Computed values

At the r2SCAN+rVV10 level, GaB2 in P6/mmm shows a net spin moment of 0.0 μ_B/atom.

At the r2SCAN+U level, rhombohedral Ra3Mo2O9 in R-3c, #167 shows a net spin moment of 0.0 μ_B/atom.

According to r2SCAN+rVV10, TlSmMo2O8 in Pbcn (remark: 4f moments left out) has a net spin moment of 0.0 μ_B/atom.

According to HSEsol, monoclinic MgBeSi2P4 in Pc, #7 has a net spin moment of 0.0 μ_B/atom.

At the r2SCAN level, trigonal Ba2Y8Fe13 in P-3m1, #164 shows a net spin moment of 1.0 μ_B/atom.

At the r2SCAN level, TiPtGa in P63/mmc shows a net spin moment of 0.0 μ_B/atom.

At the r2SCAN level, orthorhombic Ni2Ir in Immm, #71 shows a net spin moment of 0.8 μ_B/atom.

According to r2SCAN+rVV10, RhO2 in Pnma has a net spin moment of 0.0 μ_B/atom.

At the r2SCAN level, triclinic Ga8B7N7Cl24 in P1, #1 shows a net spin moment of 0.0 μ_B/atom.

At the r2SCAN+rVV10 level, Be2SnSiAs4 in I-4 shows a net spin moment of 0.0 μ_B/atom.

At the r2SCAN+D4 level, orthorhombic ScSeCl in Pmmn, #59 shows a net spin moment of 0.0 μ_B/atom.

According to r2SCAN, alpha-La2S3 has a net spin moment of 0.0 μ_B/atom.

At the r2SCAN level, orthorhombic Pb2SbF7 in Cmc21, #36 shows a net spin moment of 0.0 μ_B/atom.

At the r2SCAN level, orthorhombic CsCu6O8 in Pmmm, #47 (remark: the magnetic order is undecided) shows a net spin moment of 0.0 μ_B/atom.

According to PBEsol, orthorhombic VS in Pmmn, #59 has a net spin moment of 0.0 μ_B/atom.

At the r2SCAN level, rhombohedral Ca3Ni3Au2 in R-3m, #166 shows a net spin moment of 0.0 μ_B/atom.

According to r2SCAN+rVV10, rhombohedral Rb2HI in R-3m, #166 has a net spin moment of 0.0 μ_B/atom.

At the r2SCAN level, KV2O5 in C2/m shows a net spin moment of 0.0 μ_B/atom.

According to r2SCAN, CsAlW2O8 in P-3m1 has a net spin moment of 0.0 μ_B/atom.

At the r2SCAN level, Tb4Zr2N5 in P3m1 (remark: 4f moments left out) shows a net spin moment of 0.0 μ_B/atom.

According to r2SCAN, rhombohedral Cu5As2 in R-3m, #166 has a net spin moment of 0.0 μ_B/atom.

According to r2SCANh, triclinic Ca16La7BeSb8O48 in P1, #1 (remark: the magnetic order is undecided) has a net spin moment of 0.0 μ_B/atom.

At the r2SCAN+rVV10 level, tetragonal Mg2HgZn2Se5 in I-4m2, #119 shows a net spin moment of 0.0 μ_B/atom.

According to r2SCAN, monoclinic Er4Mg3Si2 in P2/m, #10 (remark: 4f moments left out) has a net spin moment of 0.0 μ_B/atom.